| Compound | Case | Theory | Remark | Energy relative to AbbA BccB stacking [meV per unit cell] | Interlayer spacing between the facing atomic planes [Å] | Electrostatic potential step (vacuum above minus below) [mV] |
|---|---|---|---|---|---|---|
| bilayer of GaSe-type GaInS2 (S-In-Ga-S from the bottom) on GaSe with its upper layer shifted 5/6 of the cell's long diagonal from AbbA AbbA stacking | sites lettered from the bottom, anions in capitals, strained to a common lattice, AbbA BccB is at 1/3 | r²SCAN+rVV10 | not checked against measurements | 41.22 | 3.559 | 336.4 |
| bilayer of GaSe-type Ga2SSe (S-Ga-Ga-Se from the bottom) on GaS in AbbA AbbA stacking | sites lettered from the bottom, anions in capitals, strained to a common lattice | LDA | not checked against measurements | 55.41 | 3.723 | 210.2 |